Calculations on an O atom (bonded to 2 In and 1 Zn; 3.64 Å from the defect) at an O vacancy holding one H (charge +1; as H on metal; the missing O was bonded to 3 In and 1 Zn; nearest metals In at 2.1 Å, In at 2.3 Å, In at 2.4 Å, Zn at 2.4 Å and Zn at 3.0 Å) in amorphous InGaZnO4 (a-InGaZnO4) with LAK on r2SCAN geometries (remark: such values missed their lab check; a learned potential made the glass) yield a C_Q(¹⁷O) of 4.51 MHz.